{"formula": "diruthenium phosphide", "sg": "Pnma", "case": "DFT-r2SCAN optimised structure, b0 < a0 < c0", "xc": "DFT (PBEsol)", "a-axis ρ₀λ figure of merit in the constant-mean-free-path approximation [×10⁻¹⁶ Ω m²]": 16.6, "b-axis ρ₀λ figure of merit in the constant-mean-free-path approximation [×10⁻¹⁶ Ω m²]": 19.9, "resistivity–mean free path product for transport along c, constant-λ approximation [×10⁻¹⁶ Ω m²]": 21.8, "ρ×λ figure of merit (constant mean free path, from the isotropic average of the conductivity tensor) [×10⁻¹⁶ Ω m²]": 19.2}
{"formula": "amorphous In-Ga-Zn-O (In:Ga:Zn = 1:3:6)", "case": "In atom (neighbours O at 2.13, 2.13, 2.15, 2.16, 2.23 and 2.27 Å; nearest metal Zn at 3.07 Å; 3.29 Å from the defect) at an O vacancy holding one H (charge 0; as H on metal; the missing O was bonded to 1 Ga and 3 Zn; nearest metals Ga at 1.8 Å, Zn at 2.0 Å, Zn at 2.0 Å, Zn at 2.6 Å and In at 3.3 Å)", "xc": "r2SCAN meta-GGA", "remark": "not checked against measurements; a learned potential made the glass; this method's Ga and In couplings were 30 to 70% too small in two measured radicals; the isotropic part lacks core polarization; this form is never the stable one in HSE06", "isotropic hyperfine parameter a for In-115 [MHz]": 50.0, "weakest principal hyperfine coupling to the indium-115 nucleus [MHz]": 48.1, "A_mid(¹¹⁵In) (hyperfine principal value of intermediate magnitude) [MHz]": 48.2, "largest-magnitude principal value of the ¹¹⁵In hyperfine tensor [MHz]": 53.8}
{"formula": "aluminum", "sg": "Fm3̄m", "case": "(111) cleavage through a layer of substitutional Cd on Al sites, 1 Cd per 4 primitive in-plane unit cells (planar density 3.63 × 10¹⁴ cm⁻²), electrically neutral cell, fracture plane between layers 2.30 Å apart, Cd inside the crystal before fracture", "xc": "r2SCAN meta-GGA", "net Bader charge of cadmium [e]": -0.82, "minimum Cd-Al distance [angstrom]": 2.82, "dilation normal to the plane of the sheet [angstrom]": 0.14}
{"formula": "first transition state of Si-O bond breaking in the wet etching of SiO₂ by aqueous HF₂⁻ (cluster model Si(OSiH₃)F₂-OSiH₃)", "case": "3 further explicit waters, etchant at 1 mol/L, associative path; at this point: Si-F forms", "xc": "B3LYP-D4/C-PCM", "Si–O(leaving group) distance [angstrom]": 1.613, "unsigned wavenumber of the imaginary mode [1/cm]": 149, "interatomic distance r(Si-F) for the developing bond [angstrom]": 2.226, "forming bond–leaving group bond angle [degrees]": 82}
{"formula": "CH3C(CH2)N adsorbed on Mo(111)", "xc": "rev-vdW-DF2", "remark": "this method missed its lab check", "E_form (ref. CH₄(g), NH₃(g), H₂(g)) [eV]": 1.23}
{"formula": "the aqueous cleavage of the Al-O bond of AlF2(H2O)-OAl(OH)2(H2O) (a cluster model of Al2O3) by acid hydrolysis with H3O⁺", "case": "3 further explicit waters, etchant at 1 mol/L, hydrolysis", "xc": "r2SCAN-D4/SMD//B3LYP-D4", "remark": "this method missed its lab check; the change with temperature is unreliable; the metal has fewer neighbors than in many solids, so may react far more easily than its film; the metal may hold too few waters; ωB97M-V's barriers on metals are below measured ones; forms with a further bridge, which can be much lower, were left out", "log10(k_Eyring/s⁻¹) per bond at 80 °C with 1 mol/L etchant": 5.0, "log10(k_Eyring/s⁻¹) per bond at 160 °C with 1 mol/L etchant": 6.3}
{"formula": "the gas-phase reaction Si(NCO)(NMe2)3 → Si(NMe2)3 + NCO", "xc": "ωB97M-V//PBE0-D3(BJ)", "remark": "not checked against measurements", "DH_298 (bond dissociation enthalpy) [kJ mol⁻¹]": 536.5, "ΔG_rxn at 298 K and 1 bar [kJ mol⁻¹]": 483, "ΔG_rxn at 500 K and 1 bar [kJ mol⁻¹]": 446, "ΔG_rxn at 700 K and 1 bar [kJ mol⁻¹]": 408}
{"formula": "bare tungsten(110)", "case": "reaction [C2H6N]* + HfCl4 → Cl* + [C2H6N]HfCl3 at a full inhibitor layer of tris(dimethylamino)(methyl)silane (bound by SiMe(NMe2)3 → SiC5H15N2* + C2H6N*; 1.3 per nm²), surface cell area 1.48 nm², p = 10 Pa", "xc": "transition-state theory on rev-vdW-DF2//r2SCAN+rVV10", "remark": "not checked against measurements; an unconfirmed saddle; with estimated vibrations", "log10 of the surface reaction rate constant relative to the adsorbed state, k in s⁻¹, T = 250 °C": -4.4}
{"formula": "hydroxylated m-HfO₂(1̄11) (2.3 terminal OH nm⁻², 2.3 bridging OH nm⁻²)", "case": "reaction OH* + EtSH → SEt* + H2O (surface group's replacement), A = 1.31 nm² per surface cell", "xc": "transition-state theory on rev-vdW-DF2//r2SCAN+rVV10", "remark": "not checked against measurements; the barrier may be largely the molecule's release from another site; the products lie above the transition state", "log10(k/s⁻¹) from the adsorbed state at 100 °C": 9.4, "log10(k/s⁻¹) from the adsorbed state at 200 °C": 10.2, "log10(k/s⁻¹) from the adsorbed state at 300 °C": 10.7, "log10(k/s⁻¹) from the adsorbed state at 400 °C": 11.1}
{"formula": "isolated neutral H–Rb atom pair", "case": "lowest potential curve found, separated-atom asymptote set to zero", "xc": "scalar-relativistic MP2", "remark": "not checked against measurements", "potential energy of interaction with the atoms 0.05 Å apart [eV]": 7143.7, "potential energy of interaction with the atoms 0.07 Å apart [eV]": 4477.5, "potential energy of interaction with the atoms 0.1 Å apart [eV]": 2630.3, "potential energy of interaction with the atoms 0.125 Å apart [eV]": 1834.8, "potential energy of interaction with the atoms 0.15 Å apart [eV]": 1335.6, "potential energy of interaction with the atoms 0.2 Å apart [eV]": 769.4}
{"formula": "amorphous Si3N4 with 4.3 NH2 and 4.3 NH per nm²", "case": "C atom (in C5HF6O2, which has no bond to the surface; bonded to O and 2 C; one of 2 alike) of reacted hexafluoroacetylacetone (enol) (split into C5HF6O2 (with no bond to the surface) and H (on N)), coverage 0.86 per nm²", "xc": "r2SCAN ΔSCF on r2SCAN+rVV10 geometries", "remark": "its lab check passed, but had no case like this; one small patch, and a learned potential made the glass; the surface is metastable, as it has a lower form; other products may be lower; less sure, as electrons probably drifted into a level that the hole pulls down", "C 1s BE (vs. E_vac of the adsorbate-free surface, one-point calibration to experiment) [eV]": 291.19}
{"formula": "Y/Nb co-doped tetragonal ZrO₂ (P42/nmc) with 6.25% Y and 6.25% Nb on the cation sites", "case": "unstressed, disorder represented by a single Zr₂₈Y₂Nb₂O₆₄ quasirandom cell", "xc": "r2SCAN meta-GGA", "remark": "the same calculation in r2SCAN+rVV10 missed its lab check", "one third of the trace of the static dielectric tensor at fixed strain": 48.6, "lowest principal static dielectric constant at constant strain": 19.9, "intermediate principal value of the clamped static dielectric tensor": 60.0, "maximum principal value of the clamped static dielectric tensor (constant strain)": 66.0}
{"formula": "AlN(10-10), with one NH2 on each top Al and one H on each top N, after replacing 2.2 NH2 per nm² by Cl", "case": "reaction NH2(surface) + HCl(g) → Cl(surface) + NH3(g), surface area of 0.93 nm² per cell", "xc": "(RPA+rSE)@PBEsol//r2SCAN+rVV10", "remark": "not checked against measurements", "integral reaction energy at this coverage, averaged from zero coverage [eV]": -1.01}
{"formula": "gas-phase reaction CoCp(cod) → CoCp + cod", "case": "cod: 1,5-cyclooctadiene", "xc": "ωB97M(2)//PBE0-D3(BJ)", "remark": "not checked against measurements; far from the other functionals", "DH_298 (bond dissociation enthalpy) [kJ mol⁻¹]": 438.5}
{"formula": "bare copper(111)", "case": "reaction [C4H10O3P]* + HfCp(NMe2)3 → NMe2* + [C4H10O3P]Hf(C5H5)(NMe2)2* (HfCp(NMe2)3 = (cyclopentadienyl)tris(dimethylamido)hafnium) at a full inhibitor layer of butylphosphonic acid (bound by BuPO3H2 → PC4H10O3* + ½ H2; 5.4 per nm²), surface cell area 1.48 nm², p = 10 Pa", "xc": "transition-state theory on optB88-vdW//r2SCAN+rVV10", "remark": "not checked against measurements; a higher saddle may lie on the way; a surface atom is drawn up, over an unknown barrier; an inhibitor lifts off the surface, over an unknown barrier; from a constrained structure, not a true saddle; the true top may be higher; with estimated vibrations", "Arrhenius activation energy Ea with the adsorbed state as initial state, T = 250 °C [eV]": 0.61, "log10 of the surface reaction rate constant relative to the adsorbed state, k in s⁻¹, T = 250 °C": 6.8, "log10 of the gross forward rate per site in s⁻¹ at 250 °C, not corrected for the reverse reaction": -1.8}
{"formula": "clean NiAl(110)", "case": "surface Al atom (bonded to 6 Ni and 4 Al, and to C of the adsorbate; level with the adsorbate-free surface's top heavy atom) beside reacted ZnMe2 (split into CH3Zn (on Al and Ni) and CH3 (on Al and Ni)), adsorbate coverage of 1.08 per nm²", "xc": "PBEsol ΔSCF on r2SCAN+rVV10 geometries", "remark": "its lab check passed, but had no case like this; other products may be lower", "ΔBE(Al 2p3/2) vs. the substrate peak [eV]": 0.29}